DFT results

crystal & space group & case & theory & remark & result \\
\hline
HgZnS$_{2}$ & Cm, no. 8 & - & DFT (r2SCAN) & - & frequency of the highest polar LO mode 328 cm^-1 \\
BaY$_{2}$S$_{4}$ & Cmcm, no. 63 & at T = 300 K & r²SCAN+rVV10 & - & κ$_{L}$ 3.4 W m⁻¹ K⁻¹; isotopically pure κ$_{ph}$ 3.4 W m⁻¹ K⁻¹; phonon thermal conductivity for a grain size of 100 nm 2.2 W m⁻¹ K⁻¹; lattice component of thermal diffusivity 2.2 mm²/s; C$_{V}$ 1.50 MJ/(m³ K); heat-capacity-weighted anharmonic linewidth-to-frequency ratio in percent 1.5 \\
ScHCl & R$\bar{3}$m, no. 166 & - & r²SCAN+SOC & The undoped crystal's own electrons and holes change the coefficient by 10 μV/K or more up to 10²⁰ per cm³ at 300 K, up to 10²¹ at 600 K and up to 10²¹ at 900 K, and the second set's often at heavier doping and lower temperature too. Those values, of which some even have their sign reversed, hang on the overlap, and on giving electrons and holes the same relaxation time. r2SCAN can close a real gap. HSE06 gives these bands no gap & a-axis electrical conductivity per relaxation time σ/τ of the undoped material at 300 K 58 ×10¹⁸ per Ω m s; a-axis electrical conductivity per relaxation time σ/τ of the undoped material at 600 K 60 ×10¹⁸ per Ω m s; a-axis electrical conductivity per relaxation time σ/τ of the undoped material at 900 K 63 ×10¹⁸ per Ω m s; intrinsic σ/τ along c at 300 K 0.41 ×10¹⁸ per Ω m s; intrinsic σ/τ along c at 600 K 0.29 ×10¹⁸ per Ω m s; intrinsic σ/τ along c at 900 K 0.24 ×10¹⁸ per Ω m s \\
NbOBr$_{3}$ (niobium oxide tribromide) & P$\bar{4}$2$_{1}$m, no. 113 & conduction electrons & r²SCAN+SOC & The electrons are so heavy that they may hop rather than move in bands, which the calculation assumes & absolute Seebeck coefficient S(T = 300 K) at doping level N = 1e+18 cm⁻³ -683 μV/K; absolute Seebeck coefficient S(T = 300 K) at doping level N = 1e+19 cm⁻³ -485 μV/K; absolute Seebeck coefficient S(T = 300 K) at doping level N = 1e+20 cm⁻³ -288 μV/K; absolute Seebeck coefficient S(T = 300 K) at doping level N = 1e+21 cm⁻³ -106 μV/K \\
InGaCrF$_{6}$ & C2, no. 5 & - & r²SCAN+U and HSE06 & - & frequency of the highest polar LO mode 550 cm^-1 \\
ScAl7N8 & Cm & - & DFT (r2SCAN) & - & frequency of the most intense Raman mode 765 cm^-1; integrated intensity of the strongest Raman line as a percentage of the total 9; scattering efficiency of the strongest Raman line 17 ×10⁻⁹ per cm per sr; combined scattering efficiency of all Raman-active modes 190 ×10⁻⁹ per cm per sr; average ion-clamped dielectric constant 4.52 \\
L12 Ni$_{3}$Sn & Pm$\bar{3}$m, no. 221 & at T = 600 K & DFT (r2SCAN) & - & 50% quantile of the κ$_{L}$-weighted phonon frequency distribution 114 cm^-1; 90% quantile of the κ$_{L}$-weighted phonon frequency distribution 193 cm^-1 \\
Be$_{2}$Ge$_{2}$AsP$_{3}$ & C2, no. 5 & - & DFT (r2SCAN) & signs depend on the cell's orientation & piezoelectric modulus e$_{34}$ 0.11 C/m2; piezoelectric modulus e$_{36}$ 0.09 C/m2 \\